Computed values

C<sub>3</sub>H<sub>4</sub>KN<sub>3</sub>O<sub>4</sub> in C2/m | r2SCAN+rVV10 | mean Bader basin volume (K) 19.2 Å³ | mean Bader basin volume (C) 4.0 Å³ | mean Bader basin volume (O) 17.5 Å³ | mean Bader basin volume (N) 13.9 Å³ | mean Bader basin volume (H) 2.0 Å³
Mg<sub>3</sub>Hf<sub>2</sub>ZrN<sub>6</sub> in C2/m | DFT-r2SCAN | elastic constant (C11) 463 GPa | elastic constant (C12) 100 GPa | elastic constant (C13) 65.5 GPa | elastic constant (C22) 463 GPa | elastic constant (C23) 65.7 GPa | elastic constant (C33) 376 GPa
Ti4AlC2Sb in P-6m2 | DFT-r2SCAN | absorption of a small sphere in water (400 to 700 nm) 16 μm²/μm³ | absorption of a small sphere in water (700 to 1350 nm) 5.2 μm²/μm³
Y3Pd5 in Cmcm | DFT-r2SCAN | absorption of a small sphere in water (400 to 700 nm) 17 μm²/μm³ | absorption of a small sphere in water (700 to 1350 nm) 6.3 μm²/μm³
NaCr<sub>2</sub>ThO<sub>8</sub> in I-4m2 | r2SCAN+U | mean Bader basin volume (Na) 8.0 Å³ | mean Bader basin volume (Cr) 7.3 Å³ | mean Bader basin volume (Th) 17.2 Å³ | mean Bader basin volume (O) 15.8 Å³
Na<sub>2</sub>ZnF<sub>5</sub> in Immm | DFT-r2SCAN | wavelength (dip in reflectance) 560 nm | reflectance (dip in reflectance) 3 %
monoclinic GeAs | r2SCAN+rVV10 | elastic constant (C44) 23.6 GPa | elastic constant (C55) 20.6 GPa | elastic constant (C66) 36.4 GPa | elastic constant (C15) 16.3 GPa | elastic constant (C25) 8.7 GPa | elastic constant (C35) 18.2 GPa
BaNiIn<sub>3</sub> in I4mm | DFT-r2SCAN | nearest neighbours (Ni–In) 2.58 Å | nearest neighbours (Ba–In) 3.52 Å
Ba<sub>2</sub>YCr<sub>2</sub>F<sub>11</sub> in P3<sub>2</sub> | r2SCAN+U | other spins edge below the valence band top 3.91 eV | other spins edge above the conduction band bottom 1.11 eV
NbNiAs2 in Pnma | DFT-r2SCAN | states at the Fermi level per eV per atom of its element (Nb 4d) 0.57 | states at the Fermi level per eV per atom of its element (Ni 3d) 0.45 | states at the Fermi level per eV per atom of its element (As 4s) 0.027 | states at the Fermi level per eV per atom of its element (As 4p) 0.19
SrRuRhGe<sub>2</sub> in I-4m2 | DFT-r2SCAN | quadrupole coupling size (Ru) 19.5 MHz | highest NQR line (Ru) 5.86 MHz | field gradient Vzz (Rh) 3.27 ×10²¹ V/m² | field gradient's asymmetry (Rh) 0.00 | field gradient Vzz (Ge) 8.11 ×10²¹ V/m² | field gradient's asymmetry (Ge) 0.52
Y<sub>3</sub>TeI<sub>7</sub> in P3m1 | r2SCAN+rVV10 | theoretical least direct gap 2.49 eV | theoretical band gap with spin-orbit coupling 2.21 eV